Computed values

a-InGaZnO4 at a low density of 4.75 g/cm³, O atom (bonded to 2 Ga and 1 Zn; 3.00 Å from the defect) at an O vacancy (charge +2; the missing O was bonded to 1 In, 1 Ga and 1 Zn; nearest metals Zn at 1.7 Å, In at 2.3 Å, Ga at 2.3 Å, Ga at 3.3 Å and Zn at 3.5 Å)
functional: DFT (r2SCAN)
remark: such values missed their lab check; a learned potential made the glass
NQCC C_Q for ¹⁷O: 3.91 MHz
asymmetry parameter η of the electric field gradient tensor: 0.40